Simulation summary

Formula	Symmetry	Case	Theory	Surface energy γ relative to the bulk crystal and gas-phase H2 [J/m2]
Si (silicon)	-	(1 1 1) surface, 12.6 Å layer with hydrogen surface passivation	DFT-LDA	0.013
SnSi2Ge3	P3m1	(11-20) surface, 4.1 Å film, hydrogen-capped	DFT (PBEsol)	0.268